Calculations on Ca₃Ni₂ (space group Cmmm, No. 65) with DFT (r2SCAN) yield an electron count per formula unit in the interstitial region of 0.62.